Calculated properties

## a-In-Ga-O (cation ratio In:Ga = 1:5), O atom (bonded to 4 Ga; 3.89 Å from the defect) at interstitial H (charge -1; as H on metal; nearest metals Ga at 1.6 Å, Ga at 1.7 Å, Ga at 2.7 Å, Ga at 3.1 Å and Ga at 3.1 Å)
r2SCAN meta-GGA results
remark: such values missed their lab check; a learned potential made the glass; usually not the lowest form at this charge; the sign means little, as η is near 1
¹⁷O C_Q: -3.19 MHz
asymmetry parameter of the nuclear quadrupole interaction: 0.94

## low-density amorphous InGaZnO$_4$ (5.24 g/cm³), O atom (bonded to 2 In and 1 Ga; to 2 In and 2 Ga without the defect; 3.21 Å from the defect) at interstitial H (charge +1; as a hydroxyl; nearest metals Ga at 2.4 Å, Ga at 2.6 Å, In at 2.8 Å, In at 3.1 Å and Zn at 3.3 Å)
HSE06 on r²SCAN geometries results
remark: such values missed their lab check; a learned potential made the glass; includes a lasting rearrangement of the glass
¹⁷O C_Q: -1.89 MHz

## amorphous In-Ga-Zn oxide (In:Ga:Zn = 4:1:1), O atom (bonded to 1 In, 1 Ga and 1 Zn; to 1 In, 1 Ga and 2 Zn without the defect; 3.44 Å from the defect) at interstitial H (charge -1; as H on metal; nearest metals Zn at 1.6 Å, In at 2.4 Å, Ga at 2.9 Å, In at 3.0 Å and In at 3.0 Å)
LAK on r²SCAN geometries results
remark: such values missed their lab check; a learned potential made the glass; usually not the lowest form at this charge
¹⁷O C_Q: 3.86 MHz

## a-In-Zn-O (cation ratio In:Zn = 2:1), O atom (of a hydroxyl; neighbours Zn at 1.91 Å (which has 4 O), In at 2.30 Å (6 O); H at 0.976 Å; 0.98 Å from the defect) at interstitial H (charge +1; as a hydroxyl; nearest metals Zn at 2.4 Å, In at 2.6 Å, In at 2.8 Å, In at 2.9 Å and In at 3.0 Å)
r2SCAN meta-GGA results
remark: such values missed their lab check; a learned potential made the glass; the structure isn't a minimum in HSE06; the sign means little, as η is near 1
¹⁷O C_Q: 5.94 MHz
asymmetry parameter of the nuclear quadrupole interaction: 0.80

## a-In–Ga–Zn–O with cation ratio In:Ga:Zn = 2:1:3, O atom (bonded to 1 In, 1 Ga and 1 Zn at 1.84 to 2.18 Å), defect-free quenched configuration #7
HSE06 on r²SCAN geometries results
remark: such values missed their lab check; a learned potential made the glass
¹⁷O C_Q: -4.40 MHz

## a-In-Zn-O (cation ratio In:Zn = 1:2), O atom (neighbours Zn at 1.88 Å (which has 3 O), Zn at 1.99 Å (4 O), Zn at 2.14 Å (4 O), In at 2.20 Å (6 O); 3.05 Å from the defect) at an O vacancy (charge +2; the missing O was bonded to 4 Zn; nearest metals Zn at 2.0 Å, Zn at 2.1 Å, Zn at 2.3 Å, Zn at 2.5 Å and Zn at 3.5 Å)
r2SCAN meta-GGA results
remark: such values missed their lab check; a learned potential made the glass; includes a lasting rearrangement of the glass
¹⁷O C_Q: -1.82 MHz
asymmetry parameter of the nuclear quadrupole interaction: 0.70

## amorphous In-Ga oxide (In:Ga = 1:2), O atom (bonded to 4 In; 2.97 Å from the defect) at interstitial H (charge -1; as a hydroxyl; nearest metals In at 2.5 Å, In at 2.5 Å, Ga at 2.5 Å, Ga at 2.6 Å and In at 2.6 Å)
r2SCAN meta-GGA results
remark: such values missed their lab check; a learned potential made the glass; metals trap two of the electrons, and in HSE06 such forms are almost never as stable as charge +1
¹⁷O C_Q: -2.98 MHz
asymmetry parameter of the nuclear quadrupole interaction: 0.76

## a-In-Zn-O (cation ratio In:Zn = 1:5), O atom (bonded to 4 Zn; 3.33 Å from the defect) at an O vacancy with one H 2.6 Å away (charge +1; as H on metal; the missing O was bonded to 1 In and 3 Zn; the metals nearest to the vacant site are Zn at 2.4 Å, Zn at 2.6 Å, Zn at 2.7 Å, In at 2.9 Å and Zn at 3.1 Å)
HSE06 on r²SCAN geometries results
remark: such values missed their lab check; a learned potential made the glass; includes a lasting rearrangement of the glass
¹⁷O C_Q: -2.69 MHz

## glassy Ga$_2$O$_3$, O atom (bonded to 3 Ga; 3.53 Å from the defect) at interstitial H (charge +1; as a hydroxyl; nearest metals Ga at 2.3 Å, Ga at 2.3 Å, Ga at 2.5 Å, Ga at 2.5 Å and Ga at 3.1 Å)
r2SCAN meta-GGA results
remark: such values missed their lab check; a learned potential made the glass
¹⁷O C_Q: 4.84 MHz
asymmetry parameter of the nuclear quadrupole interaction: 0.31

## a-In-Zn-O (cation ratio In:Zn = 1:3), O atom (bonded to 1 In and 3 Zn; to 2 In and 2 Zn without the defect; 2.64 Å from the defect) at an O vacancy (charge 0; the missing O was bonded to 4 Zn; nearest metals Zn at 1.2 Å, Zn at 1.5 Å, Zn at 2.6 Å, Zn at 3.0 Å and Zn at 3.0 Å)
LAK on r²SCAN geometries results
remark: such values missed their lab check; a learned potential made the glass; it may ionize in a larger cell; includes a lasting rearrangement of the glass
¹⁷O C_Q: -2.12 MHz

## a-Ga-Zn-O (cation ratio Ga:Zn = 1:1), O atom (bonded to 1 Ga and 2 Zn; 3.09 Å from the defect) at an O vacancy (charge +2; the missing O was bonded to 2 Ga and 1 Zn; nearest metals Ga at 2.0 Å, Ga at 2.1 Å, Zn at 2.5 Å, Ga at 3.3 Å and Ga at 3.4 Å)
HSE06 on r²SCAN geometries results
remark: such values missed their lab check; a learned potential made the glass
¹⁷O C_Q: -2.73 MHz

## a-In-Ga-O (cation ratio In:Ga = 2:1), O atom (bonded to 3 In and 1 Ga; 3.73 Å from the defect) at an O vacancy (charge +2; the missing O was bonded to 1 In and 2 Ga; nearest metals Ga at 2.1 Å, In at 2.2 Å, Ga at 2.6 Å, Ga at 2.8 Å and In at 3.6 Å)
LAK on r²SCAN geometries results
remark: such values missed their lab check; a learned potential made the glass; includes a lasting rearrangement of the glass
¹⁷O C_Q: 2.04 MHz

## a-Ga-Zn-O (cation ratio Ga:Zn = 2:1), O atom (bonded to 3 Ga at 1.85 to 1.95 Å), defect-free quenched configuration #5
r2SCAN meta-GGA results
remark: such values missed their lab check; a learned potential made the glass
¹⁷O C_Q: 5.90 MHz
asymmetry parameter of the nuclear quadrupole interaction: 0.32

## a-In–Ga–Zn–O with cation ratio In:Ga:Zn = 3:2:1, O atom (bonded to 2 In and 1 Ga; 3.14 Å from the defect) at interstitial H (charge -1; as a hydroxyl; nearest metals Ga at 2.6 Å, In at 2.7 Å, In at 2.8 Å, In at 3.0 Å and In at 3.4 Å)
HSE06 on r²SCAN geometries results
remark: such values missed their lab check; a learned potential made the glass; it may ionize in a larger cell; metals trap two of the electrons, and in HSE06 such forms are almost never as stable as charge +1
¹⁷O C_Q: 6.36 MHz

## a-In–Ga–Zn–O with cation ratio In:Ga:Zn = 2:3:1, O atom (bonded to 1 Ga and 2 Zn; 2.59 Å from the defect) at an O vacancy holding one H (charge -1; as H on metal; the missing O was bonded to 1 In and 2 Ga; nearest metals Ga at 1.7 Å, In at 1.8 Å, Ga at 2.1 Å, Ga at 3.0 Å and Ga at 3.5 Å)
r2SCAN meta-GGA results
remark: such values missed their lab check; a learned potential made the glass; the structure isn't a minimum in HSE06; metals trap two of the electrons, and in HSE06 such forms are almost never as stable as charge +1; includes a lasting rearrangement of the glass
¹⁷O C_Q: 4.24 MHz
asymmetry parameter of the nuclear quadrupole interaction: 0.79

## amorphous In-Ga-Zn oxide (In:Ga:Zn = 1:1:2), O atom (bonded to 2 In, 1 Ga and 1 Zn at 1.96 to 2.18 Å), defect-free, quenched sample 7
HSE06 on r²SCAN geometries results
remark: such values missed their lab check; a learned potential made the glass
¹⁷O C_Q: 3.30 MHz